Relaxed structures from a DFT study of interstitial Be at the As core of the 90° Shockley partial in BAs (F-43m)

They can include metastable forms and reference structures, such as a clean host or a free molecule. Learned potentials proposed many of the starting structures, and made any amorphous part.

The defect in the dipole's cell (As288B288Be, charge +1), relaxed in r2SCAN:
577
Lattice="16.5858 -16.6472 0.0114 18.557 16.6472 -0.0169 0 0 13.5337" pbc="T T T"
As 17.339 -14.205 0.029
B 19.251 -13.497 0.027
As 13.295 -11.441 0.019
As 19.156 -11.426 0.018
B 15.246 -10.737 0.021
B 21.072 -10.709 0.011
As 9.282 -8.686 0.018
As 15.205 -8.655 0.015
As 21.035 -8.658 0.007
B 17.161 -7.967 0.013
As 17.174 -5.89 0.011
B 24.905 -5.298 0.013
B 7.26 -5.175 0.011
B 13.261 -5.177 0.008
B 19.135 -5.205 0.007
As 24.928 -3.272 0.011
As 30.637 -3.2 0.011
As 7.195 -3.081 0.005
As 13.338 -3.088 0.009
As 19.21 -3.131 0.006
B 3.224 -2.431 0.028
B 15.349 -2.415 0.008
As 26.665 -0.595 0.032
As 32.363 -0.37 0.001
As 15.563 -0.339 0.021
B 30.411 0.306 -0.002
B 1.006 0.355 0.04
B 17.544 0.352 0.002
As 17.785 2.426 0.007
As 30.02 2.375 0.01
As 6.496 2.487 0.008
As 12.064 2.555 0.022
B 19.773 3.119 0.003
B 31.958 3.13 0.015
B 13.999 3.181 0.007
As 25.842 5.125 0.001
As 14.076 5.232 0.006
As 19.886 5.194 0.005
B 27.842 5.832 0.003
B 16.019 5.907 0.004
B 21.869 5.873 0.006
As 16.053 7.969 0.005
As 21.906 7.96 0.006
B 12.19 8.647 0.008
B 23.876 8.65 0.008
B 17.995 8.662 0.003
As 12.179 10.69 0.019
As 17.979 10.735 0.004
As 23.862 10.748 0.004
B 14.101 11.392 0.002
B 19.918 11.432 0.004
As 19.844 13.509 0.007
B 15.946 14.186 0.003
B 26.844 -2.612 0.057
As 3.002 -0.339 0.069
B 6.749 0.392 0.08
B 11.603 0.57 0.295
B 9.951 0.564 0.993
As 9.328 2.541 1.527
As 10.304 -3.008 1.591
B 7.367 5.967 1.643
As 14.428 -14.213 1.719
B 16.351 -13.499 1.72
As 16.245 -11.426 1.712
As 22.044 -11.397 1.694
B 12.272 -10.784 1.712
B 18.179 -10.731 1.709
As 12.239 -8.672 1.702
As 18.137 -8.66 1.704
As 23.933 -8.649 1.676
B 8.291 -7.971 1.709
B 14.214 -7.97 1.708
B 20.077 -7.966 1.7
B 25.878 -8 1.693
As 25.873 -5.971 1.698
As 14.227 -5.875 1.707
As 20.085 -5.903 1.699
As 8.292 -5.843 1.698
B 27.801 -5.285 1.73
B 16.208 -5.195 1.705
B 22.032 -5.23 1.692
B 10.281 -5.129 1.651
As 22.084 -3.166 1.692
As 27.794 -3.241 1.746
As 4.25 -3.105 1.721
As 16.286 -3.114 1.708
B 24.036 -2.525 1.697
B 29.704 -2.548 1.721
B 6.206 -2.368 1.731
B 12.383 -2.355 1.683
B 18.272 -2.427 1.7
As 29.651 -0.5 1.73
As 18.452 -0.351 1.698
As 24.086 -0.441 1.679
B 20.439 0.342 1.676
B 33.265 0.348 1.704
B 14.688 0.366 1.725
As 26.714 2.349 1.733
As 14.896 2.444 1.701
As 20.725 2.41 1.691
As 3.648 2.454 1.712
B 28.958 2.984 1.709
B 16.857 3.128 1.7
B 22.765 3.075 1.69
B 5.526 3.194 1.69
B 11.179 3.306 1.683
As 28.839 5.118 1.701
As 16.963 5.202 1.696
As 22.851 5.165 1.695
As 11.205 5.311 1.69
B 24.856 5.823 1.708
B 13.142 5.94 1.694
B 18.925 5.893 1.696
As 24.878 7.948 1.7
As 13.158 7.979 1.698
As 18.966 7.969 1.696
B 15.091 8.662 1.695
B 20.925 8.662 1.696
As 15.075 10.719 1.697
As 20.913 10.746 1.697
B 16.998 11.423 1.696
B 22.868 11.453 1.697
As 16.928 13.492 1.696
B 18.842 14.201 1.697
As 18.642 16.294 1.703
As 12.725 -0.282 1.767
B 25.982 0.263 1.788
Be 27.751 0.256 1.811
B 3.975 0.375 1.773
As 6.04 -0.268 1.87
As 9.847 -0.237 3.027
B 8.354 3.277 3.249
B 9.404 -2.301 3.292
As 8.333 5.3 3.313
As 17.345 -14.203 3.413
B 19.254 -13.491 3.412
As 13.301 -11.442 3.405
As 19.158 -11.424 3.401
B 15.25 -10.737 3.403
B 21.077 -10.72 3.392
As 9.281 -8.689 3.398
As 15.208 -8.657 3.398
As 21.039 -8.664 3.389
B 11.251 -7.958 3.389
B 17.163 -7.968 3.396
B 22.971 -7.981 3.374
As 17.177 -5.892 3.394
As 22.969 -5.941 3.382
As 11.257 -5.837 3.37
B 24.911 -5.312 3.383
B 13.25 -5.162 3.399
B 19.136 -5.205 3.391
B 7.311 -5.115 3.399
As 24.922 -3.292 3.385
As 30.655 -3.204 3.414
As 13.305 -3.064 3.408
As 19.209 -3.134 3.389
As 7.301 -2.977 3.395
B 21.171 -2.451 3.385
B 3.208 -2.434 3.406
B 15.333 -2.408 3.405
As 21.307 -0.376 3.379
As 32.402 -0.367 3.421
As 2.986 -0.341 3.422
As 15.54 -0.332 3.442
B 23.255 0.297 3.374
B 30.461 0.312 3.407
B 1.014 0.357 3.405
B 11.787 0.396 3.442
B 17.542 0.354 3.413
As 17.788 2.427 3.393
As 23.693 2.354 3.41
As 30.031 2.375 3.405
As 12.027 2.484 3.371
As 6.473 2.555 3.397
B 13.974 3.145 3.389
B 19.779 3.118 3.386
B 31.968 3.131 3.392
As 25.842 5.115 3.424
As 14.063 5.213 3.385
As 19.89 5.197 3.386
B 27.842 5.827 3.398
B 16.012 5.894 3.387
B 21.875 5.878 3.385
B 10.254 5.971 3.374
As 10.253 7.997 3.383
As 16.048 7.96 3.386
As 21.914 7.971 3.385
B 12.194 8.651 3.39
B 17.991 8.657 3.387
B 23.891 8.668 3.388
As 12.187 10.689 3.401
As 17.976 10.729 3.387
As 23.889 10.781 3.385
B 14.11 11.389 3.397
B 19.914 11.427 3.388
As 19.837 13.504 3.388
B 15.962 14.185 3.395
B 26.83 -2.596 3.461
B 25.804 2.982 3.474
As 26.567 -0.598 3.725
B 6.928 0.56 3.695
B 8.572 0.555 4.402
As 24.195 -0.549 4.947
As 9.193 2.522 4.928
As 10.291 -3.008 5.041
B 7.375 5.956 5.029
As 14.425 -14.216 5.11
B 16.35 -13.501 5.107
As 16.244 -11.428 5.098
As 22.042 -11.388 5.092
B 12.289 -10.75 5.092
B 18.179 -10.732 5.094
As 12.255 -8.655 5.082
As 18.136 -8.661 5.089
As 23.938 -8.65 5.063
B 8.29 -7.973 5.09
B 14.222 -7.96 5.088
B 20.076 -7.97 5.082
B 25.875 -7.983 5.082
As 25.873 -5.951 5.087
As 14.236 -5.872 5.085
As 20.084 -5.909 5.081
As 8.291 -5.849 5.086
B 27.81 -5.298 5.106
B 16.215 -5.194 5.085
B 22.03 -5.239 5.073
B 10.274 -5.129 5.067
As 27.804 -3.265 5.129
As 22.077 -3.189 5.073
As 4.23 -3.123 5.09
As 16.297 -3.117 5.087
B 24.024 -2.563 5.067
B 29.675 -2.504 5.088
B 6.165 -2.371 5.086
B 18.282 -2.426 5.083
B 12.335 -2.349 5.12
As 18.472 -0.351 5.094
As 29.543 -0.407 5.065
B 20.446 0.348 5.079
B 3.856 0.371 5.13
B 14.568 0.373 5.146
B 33.308 0.351 5.101
As 27.001 2.337 5.142
As 14.88 2.443 5.09
As 20.718 2.418 5.082
As 3.645 2.461 5.095
B 16.852 3.124 5.083
B 22.738 3.097 5.082
B 28.974 3.083 5.096
B 5.53 3.214 5.093
B 11.13 3.179 5.058
As 11.178 5.239 5.061
As 16.961 5.2 5.08
As 22.843 5.179 5.081
As 28.888 5.17 5.085
B 24.844 5.85 5.093
B 13.121 5.906 5.076
B 18.925 5.889 5.079
As 13.147 7.958 5.079
As 18.965 7.966 5.079
As 24.873 7.959 5.081
B 15.087 8.642 5.078
B 20.924 8.655 5.079
As 15.078 10.697 5.079
As 20.909 10.738 5.078
B 17.001 11.416 5.081
B 22.861 11.441 5.077
As 16.938 13.487 5.083
B 18.854 14.199 5.086
As 18.683 16.296 5.098
As 5.806 -0.288 5.176
As 12.492 -0.258 5.242
B 27.571 0.303 5.263
As 8.678 -0.267 6.407
B 9.14 -2.332 6.667
As 21.402 -0.378 6.732
B 23.444 0.309 6.706
B 30.431 0.299 6.748
As 23.743 2.372 6.741
B 8.351 3.257 6.66
As 8.324 5.284 6.716
B 10.252 5.949 6.749
As 17.346 -14.203 6.803
B 19.256 -13.493 6.798
As 13.294 -11.442 6.788
As 19.16 -11.421 6.787
B 15.246 -10.737 6.789
B 21.077 -10.702 6.779
As 9.284 -8.682 6.783
As 15.206 -8.654 6.783
As 21.043 -8.648 6.775
B 11.257 -7.966 6.77
B 17.163 -7.965 6.781
B 22.979 -7.962 6.757
As 11.271 -5.857 6.752
As 17.177 -5.889 6.779
As 22.987 -5.914 6.766
B 24.932 -5.257 6.778
B 7.26 -5.174 6.778
B 13.262 -5.176 6.776
B 19.14 -5.202 6.774
As 24.964 -3.207 6.785
As 30.649 -3.22 6.767
As 7.195 -3.08 6.772
As 13.338 -3.088 6.776
As 19.218 -3.129 6.774
B 26.908 -2.583 6.841
B 3.226 -2.431 6.799
B 15.35 -2.414 6.777
B 21.19 -2.447 6.764
As 32.381 -0.374 6.772
As 3.012 -0.338 6.848
As 15.565 -0.338 6.791
B 1.025 0.356 6.825
B 6.749 0.392 6.848
B 17.547 0.353 6.775
As 17.786 2.427 6.776
As 30.01 2.372 6.791
As 6.496 2.487 6.776
As 12.063 2.554 6.789
B 25.823 3.012 6.779
B 19.775 3.119 6.773
B 31.952 3.128 6.786
B 13.998 3.182 6.774
As 25.849 5.13 6.771
As 14.076 5.233 6.772
As 19.886 5.195 6.773
B 27.843 5.841 6.77
B 16.019 5.907 6.771
B 21.87 5.874 6.774
As 10.252 7.981 6.755
As 16.053 7.968 6.773
As 21.906 7.961 6.773
B 12.192 8.641 6.772
B 17.996 8.661 6.771
B 23.876 8.651 6.774
As 12.184 10.679 6.784
As 17.981 10.732 6.773
As 23.862 10.749 6.771
B 14.108 11.377 6.763
B 19.92 11.43 6.774
As 19.847 13.507 6.778
B 15.953 14.179 6.769
As 27.213 -0.587 7.101
B 11.602 0.57 7.062
B 9.95 0.564 7.76
As 29.492 -0.551 8.337
As 9.328 2.54 8.294
As 23.933 -8.648 8.443
B 10.281 -5.127 8.418
As 10.304 -3.008 8.358
B 12.383 -2.354 8.45
As 24.223 -0.406 8.439
B 20.472 0.342 8.443
B 11.179 3.305 8.45
B 7.367 5.968 8.409
As 14.419 -14.215 8.488
B 16.346 -13.5 8.489
As 16.243 -11.427 8.48
As 22.045 -11.396 8.461
B 12.261 -10.784 8.477
B 18.179 -10.73 8.476
As 12.238 -8.672 8.468
As 18.139 -8.658 8.471
B 8.292 -7.967 8.475
B 14.213 -7.969 8.474
B 20.08 -7.962 8.467
B 25.875 -8.001 8.457
As 25.872 -5.972 8.464
As 14.228 -5.874 8.474
As 20.093 -5.897 8.465
As 8.293 -5.842 8.464
B 27.805 -5.322 8.502
B 16.21 -5.194 8.472
B 22.042 -5.217 8.459
As 27.803 -3.298 8.533
As 22.108 -3.15 8.459
As 4.251 -3.106 8.49
As 16.29 -3.113 8.474
B 29.703 -2.577 8.464
B 24.06 -2.489 8.469
B 6.207 -2.368 8.5
B 18.279 -2.426 8.466
As 18.47 -0.352 8.461
As 12.724 -0.281 8.534
B 33.246 0.346 8.474
B 3.982 0.375 8.547
B 14.686 0.367 8.492
As 26.739 2.315 8.512
As 14.895 2.445 8.468
As 20.737 2.411 8.456
As 3.651 2.454 8.482
B 28.879 2.979 8.471
B 16.856 3.13 8.467
B 22.775 3.075 8.458
B 5.528 3.195 8.458
As 28.833 5.117 8.462
As 16.962 5.202 8.464
As 22.856 5.166 8.461
As 11.204 5.31 8.457
B 24.859 5.832 8.473
B 13.142 5.938 8.461
B 18.925 5.893 8.463
As 13.158 7.976 8.466
As 18.966 7.969 8.464
As 24.879 7.952 8.465
B 15.09 8.661 8.464
B 20.925 8.661 8.464
As 15.073 10.717 8.466
As 20.914 10.745 8.466
B 16.997 11.42 8.464
B 22.869 11.452 8.465
As 16.923 13.488 8.464
B 18.838 14.199 8.467
As 18.633 16.291 8.479
As 6.044 -0.268 8.64
B 26.194 0.287 8.614
As 9.847 -0.237 9.794
B 8.355 3.276 10.016
B 22.97 -7.98 10.141
As 22.97 -5.939 10.149
As 11.257 -5.836 10.137
B 24.911 -5.31 10.149
B 21.18 -2.445 10.149
B 9.404 -2.301 10.059
As 21.35 -0.37 10.143
As 32.288 -0.383 10.131
B 23.314 0.295 10.127
B 30.248 0.304 10.126
As 29.975 2.379 10.149
As 12.026 2.484 10.138
B 19.78 3.118 10.149
As 8.332 5.299 10.08
B 10.253 5.969 10.14
As 10.251 7.993 10.149
As 17.342 -14.204 10.179
B 19.253 -13.491 10.179
As 13.286 -11.449 10.167
As 19.156 -11.425 10.168
B 15.241 -10.744 10.168
B 21.076 -10.72 10.159
As 9.281 -8.685 10.164
As 15.204 -8.66 10.164
As 21.039 -8.663 10.156
B 11.251 -7.956 10.154
B 17.161 -7.969 10.162
As 17.178 -5.892 10.16
B 13.25 -5.161 10.165
B 19.138 -5.203 10.156
B 7.312 -5.115 10.166
As 24.926 -3.288 10.153
As 30.635 -3.2 10.183
As 13.306 -3.064 10.173
As 19.217 -3.13 10.154
As 7.302 -2.977 10.162
B 26.833 -2.591 10.224
B 3.205 -2.435 10.174
B 15.334 -2.407 10.17
As 2.983 -0.342 10.19
As 15.543 -0.332 10.204
B 1.007 0.356 10.172
B 11.787 0.396 10.209
B 17.547 0.354 10.173
As 17.789 2.427 10.157
As 23.711 2.358 10.175
As 6.475 2.555 10.164
B 25.81 3.012 10.214
B 13.973 3.145 10.156
B 31.935 3.117 10.151
As 25.842 5.128 10.185
As 14.063 5.213 10.153
As 19.89 5.196 10.151
B 27.841 5.836 10.16
B 16.011 5.895 10.155
B 21.876 5.878 10.151
As 16.046 7.962 10.155
As 21.915 7.97 10.152
B 12.194 8.641 10.161
B 17.99 8.657 10.155
B 23.891 8.669 10.154
As 12.185 10.673 10.176
As 17.974 10.729 10.156
As 23.89 10.781 10.152
B 14.099 11.39 10.164
B 19.912 11.426 10.155
As 19.834 13.502 10.155
B 15.94 14.182 10.154
As 26.546 -0.58 10.432
B 6.93 0.56 10.462
B 8.573 0.555 11.171
As 24.226 -0.557 11.746
As 9.194 2.522 11.695
As 12.253 -8.655 11.847
As 23.934 -8.654 11.829
B 20.073 -7.973 11.848
B 25.872 -7.99 11.847
As 20.081 -5.911 11.847
B 22.024 -5.242 11.841
B 10.275 -5.13 11.834
As 22.074 -3.189 11.84
As 10.292 -3.008 11.808
B 24.017 -2.577 11.837
B 18.281 -2.426 11.846
B 20.442 0.347 11.83
B 33.233 0.347 11.833
As 20.717 2.417 11.844
B 16.853 3.124 11.847
B 22.735 3.095 11.84
B 11.13 3.179 11.825
As 11.177 5.239 11.828
As 16.961 5.2 11.847
As 22.843 5.178 11.846
As 28.883 5.173 11.848
B 13.121 5.905 11.845
B 18.925 5.888 11.844
B 7.373 5.953 11.796
As 18.965 7.965 11.845
As 24.872 7.96 11.85
B 15.084 8.647 11.847
B 20.924 8.655 11.845
As 15.071 10.705 11.849
As 20.909 10.738 11.844
B 16.994 11.42 11.847
B 22.861 11.44 11.844
As 16.925 13.493 11.847
B 18.843 14.2 11.847
As 18.642 16.292 11.84
As 14.406 -14.217 11.862
B 16.339 -13.506 11.868
As 16.237 -11.432 11.862
As 22.04 -11.39 11.859
B 12.285 -10.75 11.858
B 18.174 -10.736 11.859
As 18.133 -8.664 11.854
B 8.29 -7.974 11.858
B 14.221 -7.961 11.854
As 25.865 -5.961 11.853
As 14.235 -5.873 11.85
As 8.292 -5.85 11.854
B 27.8 -5.302 11.874
B 16.214 -5.194 11.851
As 27.782 -3.27 11.894
As 4.23 -3.124 11.856
As 16.297 -3.116 11.851
B 29.647 -2.499 11.867
B 6.165 -2.372 11.852
B 12.335 -2.349 11.887
As 18.473 -0.35 11.851
As 29.455 -0.411 11.869
As 5.806 -0.289 11.942
B 3.856 0.371 11.894
B 14.569 0.373 11.91
As 14.881 2.443 11.856
As 26.986 2.353 11.883
As 3.644 2.459 11.86
B 28.961 3.089 11.859
B 5.529 3.213 11.86
B 24.842 5.852 11.855
As 13.146 7.957 11.85
As 12.493 -0.258 12.008
B 27.516 0.322 11.961
As 8.678 -0.267 13.174
B 9.14 -2.332 13.434
B 8.351 3.256 13.427
B 11.256 -7.968 13.537
B 22.968 -7.978 13.524
As 11.27 -5.858 13.519
As 22.968 -5.938 13.532
B 21.176 -2.45 13.529
As 21.361 -0.375 13.501
B 23.363 0.298 13.462
As 23.713 2.359 13.505
B 25.802 3 13.513
As 8.324 5.284 13.483
B 10.252 5.949 13.516
As 10.251 7.982 13.522
